Calculations on Al4NPAs2 [P-4m2, No. 115] with r²SCAN yield a crystallographic density Dx of 3.417 g/cc, an average nearest-neighbor distance ⟨dNN⟩ of 2.249 angstrom, an a of 3.764 angstrom, a c-axis length of 10.39 angstrom and a mean first-shell distance at the Al site of 2.265 angstrom.